Calculated properties

Within PBEsol ΔSCF on r2SCAN+rVV10 geometries, a surface O atom (bonded to Ga, and to Si of the adsorbate; 0.4 Å above the adsorbate-free surface's top heavy atom) beside reacted SiH3(NMe2) (split into C2H8NSi (on O and Zn) and H (on Ga)) on pristine am-InGaZnO₄ surface (areal coverage of 0.86 per square nanometer) (remark: its lab check passed, but had no case like this; one small patch, and a learned potential made the glass; other products may be lower) is found to have a core-level O 1s binding energy (from the vacuum level of the adsorbate-free surface, calibrated to one measured line) of 537.22 eV and a core-level O 1s binding-energy shift (relative to the substrate's own line) of 1.13 eV.
A surface O atom (bonded to H and Si, and to Hf of the adsorbate; level with the adsorbate-free surface's top heavy atom) beside the adsorbed product of the step Hf-O-H* + ZnEt2 → Hf-O-ZnEt* + C2H6 (earlier: HfCl4 binds at O-H and loses Cl as HCl, then H2O replaces the grafted group's Cl with OH, releasing HCl (three times)) on (101)-oriented α-cristobalite SiO₂ with a single-silanol surface concentration of 4.9 × 10¹⁴ cm⁻² (areal coverage of 0.61 per square nanometer) was studied in PBEsol ΔSCF on r2SCAN+rVV10 geometries (remark: its lab check passed, but had no case like this; the product may have lower forms), where its core-level O 1s binding energy (from the vacuum level of the adsorbate-free surface, calibrated to one measured line) equals 539.48 eV and its core-level O 1s binding-energy shift (relative to the substrate's own line) equals 1.54 eV.
Within HSE06 ΔSCF on r2SCAN+rVV10 geometries, an O atom (in C5HF6O2; bonded to C, and to Hf of the surface; one of 2 alike) of reacted hexafluoroacetylacetone (enol) (split into C5HF6O2 (on Hf) and H (on O)) on bare monoclinic HfO2(-111) (coverage 0.76 per nm²) (remark: its lab check passed, but had no case like this; other products may be lower; less sure, as electrons probably drifted into a level that the hole pulls down) is found to have a core-level O 1s binding energy (from the vacuum level of the adsorbate-free surface, calibrated to one measured line) of 537.38 eV and a core-level O 1s binding-energy shift (relative to the substrate's own line) of 1.90 eV.
A surface O atom (bonded to 2 Al, and to Mo of the adsorbate; 0.1 Å below the adsorbate-free surface's top heavy atom; one of 2 alike) beside the adsorbed product of the step O-H* + O-MoF5* → (O)2MoF4* + HF (earlier: MoF6 binds at O-H and loses F as HF) on hydroxylated α-Al₂O₃(0001) (15.3 bridging OH/nm²) (areal coverage of 0.73 per square nanometer) was studied in r2SCAN ΔSCF on r2SCAN+rVV10 geometries (remark: its lab check passed, but had no case like this; the product may have lower forms), where its core-level O 1s binding energy (from the vacuum level of the adsorbate-free surface, calibrated to one measured line) equals 534.70 eV, its core-level O 1s binding-energy shift (relative to the substrate's own line) equals 0.46 eV, its initial-state part of the O 1s shift (relative to the substrate's own line) equals 1.06 eV and its final-state (screening) part of the O 1s shift (relative to the substrate's own line) equals -0.60 eV.
Within r2SCAN ΔSCF on r2SCAN+rVV10 geometries, an O atom (bonded to O, and to 2 Ru of the surface) of intact adsorbed O2 on ruthenium (0001) bearing a complete H adlayer in the fcc positions (areal coverage of 0.99 per square nanometer) (remark: at best metastable, as a reacted form is lower; a bond of the surface opens) is found to have a core-level O 1s binding energy (from the Fermi level, calibrated to one measured line) of 531.26 eV.
A surface O atom (bonded to 3 Zr, and to Ru of the adsorbate; 1.0 Å below the adsorbate-free surface's top heavy atom) beside intact adsorbed RuO4 on hydroxylated (-111) face of monoclinic-phase ZrO₂ bearing 4.5 bridging OH groups per square nanometer (areal coverage of 0.75 per square nanometer) was studied in HSE06 ΔSCF on r2SCAN+rVV10 geometries (remark: its lab check passed, but had no case like this; a bond of the surface opens), where its core-level O 1s binding energy (from the vacuum level of the adsorbate-free surface, calibrated to one measured line) equals 534.71 eV and its core-level O 1s binding-energy shift (relative to the substrate's own line) equals 0.08 eV.
Within r2SCAN ΔSCF on r2SCAN+rVV10 geometries, an O atom (bonded to C, and to 2 Mo of the surface) of intact adsorbed tBuCOOH on Mo(110), with half a layer of O in threefold hollows (2×1) (coverage 0.89 per nm²) (remark: its lab check passed, but had no case like this) is found to have a core-level O 1s binding energy (from the Fermi level, calibrated to one measured line) of 532.68 eV.
Within r2SCAN ΔSCF, the mean line of the regular O atoms 3 to 5.5 Å from the metal in the orthorhombic Hf0.5Zr0.5O2 in a stack of W(001)/orthorhombic Hf₀.₅Zr₀.₅O₂/W(001) stack with 6.0 extra O atoms per nm² (remark: one small model of the interface; the stack has a lower, rebuilt form; the oxide's binding energies are probably too high) is found to have a core-level O 1s binding energy (from the Fermi level, calibrated to one measured line) of 530.70 eV.
An O atom (bonded to 2 Si of the surface) of reacted H2O2 (split into H2O (with no bond to the surface) and O (on Si)) on Si(100)-(2×1), with one Cl on each dimer atom (coverage 0.85 per nm²) was studied in PBEsol ΔSCF on r2SCAN+rVV10 geometries (remark: other products may be lower), where its core-level O 1s binding energy (from the vacuum level of the adsorbate-free surface, calibrated to one measured line) equals 536.98 eV.